DFT results

| Crystal | System | Functional | Remark | Initial-state zinc 1s core-electron binding energy minus its mean value in the film without defects [eV] | Zn 1s binding energy shift in the initial-state approximation, relative to the same atom without the defect [eV] |
|---|---|---|---|---|---|
| a-InGaZnO4 | Zn atom (bonded to 4 O; 3.71 Å from the defect) at an O vacancy (charge 0; the missing O was bonded to 1 In and 3 Zn; nearest metals Zn at 1.6 Å, Zn at 1.8 Å, In at 1.9 Å, Zn at 2.5 Å and Ga at 3.3 Å) | r²SCAN | not checked against measurements; a learned potential made the glass; with the core hole its sign may differ | 0.13 | -0.07 |